Within PET-MAD-S 1.6 (machine-learned potential), monoclinic Ba2N2At [No. 15] (remark: without LO-TO splitting) is found to have a highest zone-center phonon frequency of 1327 cm-1.

Within r2SCAN meta-GGA, tetragonal La8Ag6CuAu [No. 139] is found to have a formation energy of -0.33 eV/atom.

Within LAK, a manganese dopant on a titanium site in cubic Laves phase TiCr2 (site fraction 1/8) is found to have a density of states within about 0.4 eV of the Fermi level of 0.665 states/eV per atom, a spin polarisation near the Fermi level of 20.31 %, a net spin moment of the cell of 2.556 μB and a largest spin moment on one atom of 3.476 μB.

Within DFT (PBEsol), a neutral cobalt vacancy in cubic FeCoNiAl [No. 216] (32-atom host supercell, chemical potentials taken from the elemental phases) is found to have a formation energy of 1.01 eV.

tetragonal BeAg2I4 [No. 121] was studied in r2SCAN meta-GGA, where its volume equals 35.5 Å³/atom.

Within HSE06 hybrid DFT, monoclinic calcium metagermanate [No. 15] is found to have a calculated smallest direct gap of 5.066 eV.

orthorhombic La6Rh11PtGa3As9 [No. 21] was studied in r2SCAN meta-GGA, where its lattice constant a equals 6.063 Å, its lattice constant b equals 18.05 Å and its lattice constant c equals 10.18 Å.

Within DFT (PBEsol), a hafnium dopant on a bismuth site in a sheet of NiBi2F8 (site fraction 1/6) (remark: not the ground state) is found to have an ionization energy of 5.02 eV.

rhombohedral La3Mn2Sb3O14 [No. 166] was studied in optPBE-vdW, where its largest spin moment on one atom equals 4.435 μB.

tetragonal Sc2O [No. 141] was studied in r²SCAN+D3(BJ)-ATM, where its formation energy equals -2.20 eV/atom.

A neutral native oxygen interstitial in monoclinic MgZnGa4O8 [No. 12] (28-atom supercell) was studied in HSE06 hybrid DFT, where its calculated widest gap near the Fermi level equals 3.748 eV and its calculated gap between filled and empty levels equals 3.748 eV. Experiment gives undoped Zn0.5Mg0.5Ga2O4 (alloy, spinel, Fd-3m) an optical gap of 4.75 eV (single crystal, 298 K, direct, from α² extrapolation, optical absorption).

The (001) facet of monoclinic strontium zirconium trioxide [No. 15] (11.1-Å-thick slab) was studied in optB86b-vdW, where its electron affinity equals 2.12 eV.

The (100) surface of TiNi2Cu [Pmmn] (8.3 Å film) was studied in DFT (PBEsol), where its work function equals 4.70 eV.

Within HSE06 hybrid DFT, the (11-20) facet of hexagonal NbPtCu [No. 187] (10.8-Å-thick slab) is found to have a calculated band gap of 0.00 eV.

Within DFT (PBEsol), KNaO [Cmmm] is found to have a volume of 20.7 Å³/atom.

The (11-20) facet of rhombohedral Ga4AlAs4Sb [No. 160] (8.1-Å-thick slab) was studied in r²SCAN+rVV10, where its surface energy equals 0.77 J/m2.

The (11-20) surface of Ga2Al2BAs5 [R3m] (7.8 Å film) was studied in PET-OMat-S (machine-learned potential), where its surface energy equals 0.51 J/m2.

rhombohedral NaSmSe2 [No. 166] was studied in r2SCAN meta-GGA, where its net magnetic moment equals 1.25 μB/atom.

The (10-10) facet of trigonal CaLa2Te3 [No. 164] (3.9-Å-thick slab) was studied in r2SCAN meta-GGA, where its surface energy equals 0.89 J/m2.

Ti4Cu5Ag [Cmmm] was studied in PET-OMat-S (machine-learned potential), where its elastic Debye temperature equals 302.4 K.

The (11-20) facet of rhombohedral B2PSb [No. 160] (8.6-Å-thick slab) was studied in rSCAN, where its ionization energy equals 5.08 eV.

tetragonal LaYCd6 [No. 123] was studied in SevenNet-0 (machine-learned potential), where its elastic constant C44 equals 16.22 GPa, its Poisson's ratio (Hill average) equals 0.409, its longitudinal speed of sound in a polycrystal equals 2.926 km/s, its transverse speed of sound in a polycrystal equals 1.145 km/s and its elastic Debye temperature equals 133.0 K.

Within DFT (PBEsol), a nickel dopant on a copper site in tetragonal Rh3Cu [No. 139] (site fraction 1/8) is found to have a density of states within about 0.4 eV of the Fermi level of 1.247 states/eV per atom.

Within r2SCAN meta-GGA, tetragonal AgInSn2 [No. 123] is found to have a lattice constant a of 3.302 Å, a lattice constant c of 8.930 Å, a density of 7.845 g/cm³, a mean distance to the nearest neighbour of 3.118 Å and a shortest distance between two atoms of 3.056 Å.